Simulation summary

Mg₆GeN₂Se (No. 225), (210) surface plane
functional: r2SCAN
remark: may be polar
surface energy: 1.33 J/m²

Ba₃ScSbTeS₃ (No. 147), (21-30) surface plane
functional: r2SCAN+rVV10
surface energy: 0.71 J/m²